Crystal; Space group; System; experiment; Method; Remark; Surface energy σ [J/m²]
Ir4ZnAlB4; C2/m; (110) surface, 11.3 Å film; -; DFT-PBE; doubtful: it includes the strain energy of another functional's geometry; 2.49
monoclinic ordered Hf0.5Ti0.5O2; P2/c; (001)-oriented surface, film thickness 10.1 Å; -; DFT-PBEsol; -; 1.20
tetragonal CoCu2; I4/mmm; (110)-oriented surface, film thickness 3.5 Å; -; revPBE; doubtful: it includes the strain energy of another functional's geometry; 1.78
cubic aluminium; Fm-3m; (111)-oriented surface, film thickness 14.0 Å; Al (Fm-3m): mean surface energy = 0.98 J/m² (solid-vapor surface); EAM (force field); -; 0.87
cubic palladium diselenide; Pa-3; (001)-oriented surface, film thickness 6.2 Å; -; DFT-PBE; -; 0.18
monoclinic MgCd2ZnS4; Cm; (010)-oriented surface, film thickness 8.0 Å; -; PBEsol+D3; doubtful: it includes the strain energy of another functional's geometry; 0.65
zinc-blende gallium(III) nitride; F-43m; (110)-oriented surface, film thickness 9.5 Å; -; DFT-PBE; doubtful: it includes the strain energy of another functional's geometry; 2.01
rhombohedral TiNbRu4Al2; R-3m; (10-10)-oriented surface, film thickness 5.0 Å; -; DFT-PBEsol; -; 3.01
VPtNi; Imm2; (010) surface, 3.7 Å film; -; DFT-PBE; -; 2.69
tetragonal cuprous mercuric iodide; -; (101)-oriented surface, film thickness 16.2 Å; -; DFT (LDA); -; 0.27
orthorhombic Cs2Se3; Cmc21; (100)-oriented surface, film thickness 16.2 Å; -; r2SCAN+rVV10; doubtful: it includes the strain energy of another functional's geometry; 0.27
hexagonal Cs6O2ICl; P-6m2; (11-20)-oriented surface, film thickness 8.1 Å; -; MACE-MPA-0 (machine-learned potential); -; 0.08